Calculated properties

DFT-r2SCAN predicts that GdRh₂Pb in Fm3̄m, No. 225 has a largest atomic moment of 7.02 μB, a magnetisation of 1.20 T, a size of the spin polarisation at Fermi level of 29 % and a lead of parallel spins over the best other order of 4 meV per magnetic atom.
PBEsol+DMFT at 600 K, paramagnetic predicts that thortveitite-type Mn₂As₂O₇ (double counting: following, kelvin: 600) has a gap of the paramagnet by DMFT of 3.4 eV, a paramagnet's largest lasting local moment along one axis by DMFT of 4.9 μB and a largest instantaneous local moment along one axis by DMFT of 4.88 μB.
DFT-r2SCAN gives Lu₂PdZn in Fm3̄m, No. 225 an energy of formation of -0.65 eV per atom.
DFT-HSE06 gives La2MoO6 in I-42m an energy of formation of -2.94 eV per atom.
DFT-r2SCAN gives RbTcClF4 in Ima2 a largest atomic moment of 1.64 μB, a magnetisation of 0.00 T and a lead of parallel spins over the best other order of -8 meV per magnetic atom.
DFT-r2SCAN predicts that MgHfF6 in Fm-3m has a density of 4.21 g/cm³, an energy above competing phases of -12 meV/atom and a cohesive energy of 5.67 eV/atom.
DFT-r2SCAN gives MgPd₂Al in Fm3̄m, No. 225 (spin-paired calculation) a shear modulus of 45 GPa and a Young's modulus of 121 GPa.
DFT-PBE predicts that TiVAlB6 in P-6m2 has a volume of 8.2 Å³ per atom.
r2SCAN+rVV10 predicts that MoO₃ in Pm, No. 6 has a density of 4.57 g/cm³, an energy above competing phases of 44 meV/atom and a cohesive energy of 5.69 eV/atom. Experiment gives MoO3 (Pnma) a density of 4.7 g/cm³ (298 K). Experiment gives MoO3 (orthorhombic, Pnma) a cohesive energy of 2136 kJ/mol (atomization energy at 0 K).
DFT-PBE predicts that cubic Ti₂C has a shear modulus of 79 GPa and a Young's modulus of 200 GPa.
DFT-r2SCAN predicts that beta-MgH₂ in Pa3̄, No. 205 has a density of 1.59 g/cm³, an energy above competing phases of 37 meV/atom and a cohesive energy of 2.36 eV/atom. Measurements on MgH2 (P42/mnm) find a density of 1.4 g/cm³ and a cohesive energy of 2.274 eV per atom (enthalpy of atomisation at 298 K).
DFT-r2SCAN predicts that V₅Ge₂Si in I4/mcm, No. 140 has a net moment of 0.00 μB per atom.